{"formula": "RbHgGaF6", "sg": "P312", "xc": "HISS+SOC", "min. optical phonon freq. at Γ (imag. as negative) [cm-1]": 46.26}